DFT results

## a-InGaZnO$_{4}$ (cooling rate 3 K/ps), In atom (bonded to 6 O at 2.09 to 2.32 Å), defect-free quenched configuration #5
LAK on r²SCAN geometries results
remark: such values missed their lab check, which had only other elements; a learned potential made the glass
indium-115 quadrupolar coupling C_Q: 142 MHz